[GGA-PBE] ZnFe2HfO6 (space group R3): lattice constant a = 5.208 Å, lattice constant c = 14.06 Å
[HSE] PbTe, (001) film, about 10 Å thick, with Sn for the outermost Pb (remark: doubtful: the step to a band edge, which was taken from another method's bands, may not hold here): electron affinity = 3.8 eV
[SevenNet-l3i5 (machine-learned potential)] Mg1 Se3 Zn2(11-20) slab (space group P3m1), film 8.1 angstroms in thickness: surface energy = 0.4 J/m2
[GGA-PBEsol] Al2CS (space group R3m), neutral S-on-C antisite, 28-atom cell: calculated widest gap near the Fermi level = 1.015 eV, calculated gap between filled and empty levels = 0.000 eV
[MACE-MPA-0+D3(BJ) (machine-learned potential)] Al1 Ga3 O6 (space group Cm): volume = 10 Å³/atom
[GGA-PBEsol] Al5PAs4 (space group I-4), neutral Al vacancy (next to 4 As), 30-atom cell, from the pure elements: formation energy = 4.2 eV
[GGA-PBE] nickel hydride (NiH) (space group Fm-3m) (remark: doubtful: it includes the strain energy of another functional's geometry): formation energy = -0.1 eV/atom [observed: formation enthalpy = -4.4 kJ/mol]
[GGA-PBE] As3 Ga1 Ti2(11-20) slab (space group P-6m2), film 7.2 angstroms in thickness: mean distance to the nearest neighbour = 2.489 Å, distance between the film's outermost nuclei = 6.219 Å, shortest distance between two atoms = 2.395 Å
[SevenNet-0 (machine-learned potential)] Mo5 Re2 W1 (space group P-4m2): bulk modulus = 321 GPa
[r2SCAN+rVV10] Bi2 Cl1 O7 V2 (space group P1), long dopant–dopant distance: net spin moment of the cell = 2 μB, largest spin moment on one atom = 0.697 μB
[PET-OMat-S (machine-learned potential)] Pd1 Pt3 Si2 (space group C222): formation energy = -0.7 eV/atom
[GGA-PBEsol] As1 Ga3 Sb2(11-20) slab (space group P3m1), film 4.3 angstroms in thickness (remark: doubtful: it includes the strain energy of another functional's geometry): surface energy = 0.5 J/m2
[MACE-MPA-0+D3(BJ) (machine-learned potential)] In3 O6 Sc1 (space group R3): elastic constant C44 = 66.30 GPa, highest zone-centre vibration of the computed cell = 600.4 cm⁻¹, Poisson's ratio (Hill average) = 0.321, longitudinal speed of sound in a polycrystal = 6.291 km/s, transverse speed of sound in a polycrystal = 3.230 km/s, elastic Debye temperature = 461.6 K
[r2SCAN+D3(BJ)] O1-cobalt dioxide, atomically thin sheet, 2 layers thick: density of states within about 0.2 eV of the Fermi level = 0.653 states/eV per atom, spin polarisation near the Fermi level = -98.67 %, largest spin moment on one atom = 0.719 μB
[GGA-PBE] yttria (Y₂O₃) (space group R-3c), (0001) surface, film 5.1 angstroms in thickness: ionization potential = 3.4 eV
[GGA-PBEsol] Ca1 Ga1 O6 Sr1 Ta1 (space group I-4) (remark: doubtful): electron effective mass = 1.96 m_e
[LDA] Mg2 Pt1 Si1, thin (10-10)-oriented layer, film thickness ~7 Å, plane indexed on the ordered lattice: density of states within about 0.2 eV of the Fermi level = 0.450 states/eV per atom
[GGA-PBEsol] Fe3 Mn1 (space group P-6m2): lattice constant a = 2.436 Å, lattice constant c = 7.717 Å, density = 9.318 g/cm³, mean distance to the nearest neighbour = 2.385 Å, shortest distance between two atoms = 2.382 Å
[GGA-PBE] C1 Si3 (space group R3m): density of states within about 0.2 eV of the Fermi level = 0.186 states/eV per atom, mean Fermi velocity = 6.433 10⁵ m/s
[r²SCAN] In1 N2 Sc1 (space group P2/m), carbon on the nitrogen site (C_N) (site 3 of 4), 1/12 substitution: net spin moment of the cell = 0.971 μB, largest spin moment on one atom = 0.256 μB
[PET-MAD-S 1.6 (machine-learned potential)] bcc tungsten(111) slab, film 10.9 angstroms in thickness: surface energy = 4.0 J/m2 [observed: W (Im-3m): mean surface energy = 2.8 J/m² (solid-vapor surface)]
[PET-OMAD-S (machine-learned potential)] Au4 Hf1 Zr1 (space group C2/m) (remark: without LO-TO splitting): highest zone-center phonon = 183 cm-1
[LDA] CuPt-ordered InGaP2 (space group R3m), (11-20) surface, 6.0 Å film (remark: doubtful: it includes the strain energy of another functional's geometry): surface energy = 0.9 J/m2
[PBE0@PBE] cristobalite-type boron arsenate(100) slab (space group I-4), film 4.6 angstroms in thickness: calculated smallest direct gap = 5.445 eV